Simulation summary

Compound; Symmetry; System; Functional; Surface energy γ [J/m^2]
CaCdTe₂; I4̄2d; (103) surface; r2SCAN+rVV10; 0.42
rock-salt cesium fluoride; -; (210) surface; r2SCAN+rVV10; 0.32